DFT results

## PdNi2 (space group Pnma)
r2SCAN results
Ni–Ni nearest-neighbor distance: 2.44 angstrom
closest Ni–Pd contact distance: 2.53 angstrom

## MgZrRuIr (space group F-43m)
r2SCAN results
closest Mg–Ir contact distance: 2.76 angstrom
closest Mg–Ru contact distance: 2.76 angstrom
closest Zr–Ru contact distance: 2.76 angstrom

## Cu2CaO3 (space group Cmmm)
r2SCAN results
closest Cu–O contact distance: 1.89 angstrom
closest Ca–O contact distance: 2.48 angstrom

## C16H10CdN4O4S2 (space group P-1)
r2SCAN+rVV10 results
closest Cd–O contact distance: 2.19 angstrom

## InPd4Ge (space group Pnma)
r2SCAN results
closest Pd–Ge contact distance: 2.47 angstrom
closest Pd–In contact distance: 2.65 angstrom

## La3Ti2O4N3 (space group Immm)
r2SCAN results
closest Ti–N contact distance: 1.93 angstrom
closest Ti–O contact distance: 1.95 angstrom
closest La–O contact distance: 2.36 angstrom
closest La–N contact distance: 2.57 angstrom

## MgVSi2O6 (space group C2/c)
r2SCAN+U results
closest Si–O contact distance: 1.59 angstrom
closest Mg–O contact distance: 2.02 angstrom
closest V–O contact distance: 2.13 angstrom

## Y2Pt3CuGa4 (space group P-4m2)
r2SCAN results
closest Pt–Ga contact distance: 2.45 angstrom
closest Cu–Ga contact distance: 2.48 angstrom
closest Y–Pt contact distance: 3.14 angstrom